DFT results

* C (Fd-3m), Zr_C, lowest-energy configuration for each charge state: DD-r2SCAN transition level above valence band (+1/0) 0.60 eV, pressure coefficient of the transition level's height above the valence band (+1/0) 1 meV/GPa, pressure coefficient of the transition level's depth below the conduction band (+1/0) 5 meV/GPa
* tetragonal TiSrO3, Co_Ti, charge +1, spin 1, about C1 symmetry, nucleus: Co with 6 O at 1.75 to 1.99 Å, part of the defect and with the most spin: r2SCAN on HSE06 geometries (remark: not checked against measurements; a lower, rearranged state exists; some of the distortion may be the host's own) quadrupole coupling eQVzz/h of ⁵⁹Co 57.7 MHz